We ran r2SCAN meta-GGA on monoclinic yttrium zirconium nitride YZr5N6 (C2/m, no. 12) and found that its luminous transmittance T_lum for a 10 nm thin film is 77 %, its spectral width of the indefinite-permittivity range is 0.00 eV and its ⟨ε_2^inter⟩ (800–2500 nm) is 10. When trigonal ordered Cs0.5K0.5HgSb0.5As0.5 (P3m1, no. 156) is calculated with r2SCAN+rVV10, the average volume per atom is 34 Å3/atom. When hexagonal magnesium manganese nitride Mg3MnN3 (P63/mmc, no. 194) is calculated with r2SCAN meta-GGA, the electron density-of-states effective mass is 5.7 m0, the N_C (300 K) is 3.4e+20 per cm³, the energy separation to the next conduction band of the same spin is 0.31 eV, the effective mass of a hole (m*_h) is 0.57 m0, the hole DOS effective mass is 5.4 m0 and the VB effective density of states at 300 K is 3.1e+20 per cm³. We ran r2SCAN meta-GGA on orthorhombic La-Co-Sn compound LaCoSn2 (Cmcm, no. 63) and found that its density of electronic states at ε_F is 0.41 per eV per atom. When orthorhombic potassium cerium cadmium selenide KCeCdSe3 (Cmcm, no. 63) is calculated with r2SCAN+rVV10, the maximum local spin magnetic moment μ_spin within a sphere is 1.02 μ_B and the E(best non-AM order) − E(best AM order) is -0.3 meV per magnetic atom. When tetragonal cesium rubidium niobium telluride CsRb2NbTe4 (I-42m, no. 121) is calculated with r2SCAN+rVV10 shifted to the HSE06 gap, the computed absorption onset relative to the band gap is 0.05 eV, the absorption threshold for vertical transitions at α = 10 μm⁻¹ is 2.24 eV, the direct contribution to the absorption coefficient at 589 nm is 7.5 per μm and the ideal solar cell efficiency η (thickness L = 0.5 μm, direct absorption) is 26.5 %. When orthorhombic francium copper vanadium telluride Fr2Cu2VTe4 (C222, no. 21) is calculated with r2SCAN+rVV10, the size of the spin moment per vanadium atom with spin-orbit interaction included is 1.45 μ_B and the total spin moment M_spin with spin–orbit coupling (SOC) is 1.02 μB per formula unit. When rhombohedral rubidium gold sulfide Rb10Au4S (R-3m, no. 166) is calculated with r2SCAN meta-GGA, the gold 5d density of states at the Fermi energy per eV per gold atom is 0.006 and the sulfur 3p density of states at the Fermi energy per eV per sulfur atom is 0.10.